Simulation summary

binary-encounter-Bethe (BEB) theory on Hartree-Fock orbitals with an ωB97M-V threshold predicts that gaseous CuCp(py) (name: (cyclopentadienyl)(pyridine)copper) (remark: not checked against measurements; its ionization threshold is unsure; Hartree-Fock's electronic state may differ from DFT's) has a maximum total EI cross section of 25.9 Å² and an electron impact energy at maximum σ$_{ion}$ of 82 eV.
binary-encounter-Bethe (BEB) theory on Hartree-Fock orbitals with an ωB97M-V threshold gives gaseous LuOCl (name: chlorooxolutetium) (remark: not checked against measurements; Hartree-Fock's electronic state may differ from DFT's) a maximum total EI cross section of 9.47 Å² and an electron impact energy at maximum σ$_{ion}$ of 78 eV.
binary-encounter-Bethe (BEB) theory on Hartree-Fock orbitals with an ωB97M-V threshold gives gaseous Os(OH)3 (name: trihydroxoosmium) (remark: not checked against measurements; Hartree-Fock's electronic state may differ from DFT's) a maximum total EI cross section of 10.6 Å² and an electron impact energy at maximum σ$_{ion}$ of 89 eV.
binary-encounter-Bethe (BEB) theory on Hartree-Fock orbitals with an ωB97M-V threshold predicts that gaseous BBr3(SMe2) (name: tribromo(dimethyl sulfide)boron) (remark: not checked against measurements) has a maximum total EI cross section of 22.5 Å² and an electron impact energy at maximum σ$_{ion}$ of 66 eV.
binary-encounter-Bethe (BEB) theory on Hartree-Fock orbitals with an ωB97M-V threshold gives gaseous ZrMe3 (name: trimethylzirconium) (remark: not checked against measurements; Hartree-Fock's electronic state may differ from DFT's) a maximum total EI cross section of 14.7 Å² and an electron impact energy at maximum σ$_{ion}$ of 67 eV.
binary-encounter-Bethe (BEB) theory on Hartree-Fock orbitals with an ωB97M-V threshold gives gaseous OsO2F2 (name: difluorodioxoosmium) (remark: not checked against measurements; Hartree-Fock's electronic state may differ from DFT's) a maximum total EI cross section of 7.99 Å² and an electron impact energy at maximum σ$_{ion}$ of 112 eV.
binary-encounter-Bethe (BEB) theory on Hartree-Fock orbitals with an ωB97M-V threshold gives gaseous Ni(CO)(CNMe) (name: carbonyl(methyl isocyanide)nickel) (remark: not checked against measurements; its ionization threshold is unsure; Hartree-Fock's electronic state may differ from DFT's) a maximum total EI cross section of 12.4 Å² and an electron impact energy at maximum σ$_{ion}$ of 97 eV.
binary-encounter-Bethe (BEB) theory on Hartree-Fock orbitals with an ωB97M-V threshold predicts that gaseous W(CO)(NO) (name: carbonyl(nitrosyl)tungsten) (remark: not checked against measurements; Hartree-Fock's electronic state may differ from DFT's) has a maximum total EI cross section of 10.9 Å² and an electron impact energy at maximum σ$_{ion}$ of 82 eV.
binary-encounter-Bethe (BEB) theory on Hartree-Fock orbitals with an ωB97M-V threshold gives gaseous InF2Cl (name: chlorodifluoroindium) (remark: not checked against measurements) a maximum total EI cross section of 7.98 Å² and an electron impact energy at maximum σ$_{ion}$ of 98 eV.
binary-encounter-Bethe (BEB) theory on Hartree-Fock orbitals with an ωB97M-V threshold gives gaseous CF2=CH (name: 2,2-difluorovinyl radical) a maximum total EI cross section of 5.32 Å².
binary-encounter-Bethe (BEB) theory on Hartree-Fock orbitals with an ωB97M-V threshold gives gaseous SiCl2(SMe2) (name: dichloro(dimethyl sulfide)silicon) (remark: not checked against measurements) a maximum total EI cross section of 18.7 Å² and an electron impact energy at maximum σ$_{ion}$ of 68 eV.
binary-encounter-Bethe (BEB) theory on Hartree-Fock orbitals with an ωB97M-V threshold gives gaseous TeS2 (name: tellurium disulfide) (remark: not checked against measurements) a maximum total EI cross section of 11.9 Å² and an electron impact energy at maximum σ$_{ion}$ of 58 eV.
binary-encounter-Bethe (BEB) theory on Hartree-Fock orbitals with an ωB97M-V threshold gives gaseous Ru(NH2)2 (name: diamidoruthenium) (remark: not checked against measurements; Hartree-Fock's electronic state may differ from DFT's; a ground state's spin is unsure) a maximum total EI cross section of 11.1 Å² and an electron impact energy at maximum σ$_{ion}$ of 76 eV.
binary-encounter-Bethe (BEB) theory on Hartree-Fock orbitals with an ωB97M-V threshold predicts that gaseous Al(nBu)Cl2 (name: butyldichloroaluminium) (remark: not checked against measurements) has a maximum total EI cross section of 18.9 Å² and an electron impact energy at maximum σ$_{ion}$ of 72 eV.
binary-encounter-Bethe (BEB) theory on Hartree-Fock orbitals with an ωB97M-V threshold gives gaseous CF2ClI (name: chlorodifluoroiodomethane) (remark: not checked against measurements) a maximum total EI cross section of 10.6 Å² and an electron impact energy at maximum σ$_{ion}$ of 78 eV.
binary-encounter-Bethe (BEB) theory on Hartree-Fock orbitals with an ωB97M-V threshold gives gaseous AlCp (name: (cyclopentadienyl)aluminium) (remark: not checked against measurements) a maximum total EI cross section of 14.2 Å² and an electron impact energy at maximum σ$_{ion}$ of 64 eV.
binary-encounter-Bethe (BEB) theory on Hartree-Fock orbitals with an ωB97M-V threshold predicts that gaseous Lu(OH)2 (name: dihydroxolutetium) (remark: not checked against measurements; Hartree-Fock's electronic state may differ from DFT's) has a maximum total EI cross section of 8.04 Å² and an electron impact energy at maximum σ$_{ion}$ of 84 eV.
binary-encounter-Bethe (BEB) theory on Hartree-Fock orbitals with an ωB97M-V threshold gives gaseous (CH2SiH2)2 (name: 1,3-disilacyclobutane) a maximum total EI cross section of 13.0 Å².
binary-encounter-Bethe (BEB) theory on Hartree-Fock orbitals with an ωB97M-V threshold gives gaseous In(OAc)2 (name: bis(acetato)indium) (remark: not checked against measurements) a maximum total EI cross section of 16.9 Å² and an electron impact energy at maximum σ$_{ion}$ of 92 eV.
binary-encounter-Bethe (BEB) theory on Hartree-Fock orbitals with an ωB97M-V threshold predicts that gaseous Sb(OEt)2 (name: diethoxoantimony) (remark: not checked against measurements) has a maximum total EI cross section of 17.5 Å² and an electron impact energy at maximum σ$_{ion}$ of 77 eV.
binary-encounter-Bethe (BEB) theory on Hartree-Fock orbitals with an ωB97M-V threshold gives gaseous NO2 (name: nitrogen dioxide) (remark: not checked against measurements) a maximum total EI cross section of 3.96 Å² and an electron impact energy at maximum σ$_{ion}$ of 106 eV.
binary-encounter-Bethe (BEB) theory on Hartree-Fock orbitals with an ωB97M-V threshold predicts that gaseous ZnH(tBu) (name: (tert-butyl)hydridozinc) (remark: not checked against measurements) has a maximum total EI cross section of 14.1 Å² and an electron impact energy at maximum σ$_{ion}$ of 75 eV.
binary-encounter-Bethe (BEB) theory on Hartree-Fock orbitals with an ωB97M-V threshold gives gaseous InMe(dmae) (name: (2-dimethylaminoethoxo)(methyl)indium) (remark: not checked against measurements) a maximum total EI cross section of 20.7 Å² and an electron impact energy at maximum σ$_{ion}$ of 79 eV.
binary-encounter-Bethe (BEB) theory on Hartree-Fock orbitals with an ωB97M-V threshold gives gaseous CoI (name: cobalt monoiodide) (remark: not checked against measurements; Hartree-Fock's electronic state may differ from DFT's) a maximum total EI cross section of 8.83 Å² and an electron impact energy at maximum σ$_{ion}$ of 54 eV.
binary-encounter-Bethe (BEB) theory on Hartree-Fock orbitals with an ωB97M-V threshold gives gaseous SiI(OMe)3 (name: iodotrimethoxysilane) (remark: not checked against measurements) a maximum total EI cross section of 19.7 Å² and an electron impact energy at maximum σ$_{ion}$ of 76 eV.
binary-encounter-Bethe (BEB) theory on Hartree-Fock orbitals with an ωB97M-V threshold predicts that gaseous WCl5(SH) (name: pentachloro(sulfanyl)tungsten) (remark: not checked against measurements; Hartree-Fock's electronic state may differ from DFT's) has a maximum total EI cross section of 22.2 Å² and an electron impact energy at maximum σ$_{ion}$ of 72 eV.
binary-encounter-Bethe (BEB) theory on Hartree-Fock orbitals with an ωB97M-V threshold gives gaseous SiMe3(NCO) (name: (isocyanato)trimethylsilane) (remark: not checked against measurements) a maximum total EI cross section of 15.5 Å² and an electron impact energy at maximum σ$_{ion}$ of 78 eV.
binary-encounter-Bethe (BEB) theory on Hartree-Fock orbitals with an ωB97M-V threshold gives gaseous Mo(CO)(PF3) (name: carbonyl(trifluorophosphine)molybdenum) (remark: not checked against measurements; Hartree-Fock's electronic state may differ from DFT's; a ground state's spin is unsure) a maximum total EI cross section of 13.7 Å² and an electron impact energy at maximum σ$_{ion}$ of 90 eV.
binary-encounter-Bethe (BEB) theory on Hartree-Fock orbitals with an ωB97M-V threshold gives gaseous Fe(CO)4(NCMe) (name: (acetonitrile)tetracarbonyliron) (remark: not checked against measurements; its ionization threshold is unsure; Hartree-Fock's electronic state may differ from DFT's) a maximum total EI cross section of 19.5 Å² and an electron impact energy at maximum σ$_{ion}$ of 98 eV.
binary-encounter-Bethe (BEB) theory on Hartree-Fock orbitals with an ωB97M-V threshold predicts that gaseous W(NtBu)2(NMe2)2 (name: bis(tert-butylimido)bis(dimethylamido)tungsten (BTBMW)) (remark: not checked against measurements; Hartree-Fock's electronic state may differ from DFT's) has a maximum total EI cross section of 44.8 Å² and an electron impact energy at maximum σ$_{ion}$ of 76 eV.
binary-encounter-Bethe (BEB) theory on Hartree-Fock orbitals with an ωB97M-V threshold gives gaseous CoCl3 (name: cobalt trichloride) (remark: not checked against measurements; Hartree-Fock's electronic state may differ from DFT's) a maximum total EI cross section of 11.2 Å² and an electron impact energy at maximum σ$_{ion}$ of 75 eV.
binary-encounter-Bethe (BEB) theory on Hartree-Fock orbitals with an ωB97M-V threshold gives gaseous IrH(PF3)4 (name: hydridotetrakis(trifluorophosphine)iridium) (remark: not checked against measurements; Hartree-Fock's electronic state may differ from DFT's) a maximum total EI cross section of 24.2 Å² and an electron impact energy at maximum σ$_{ion}$ of 110 eV.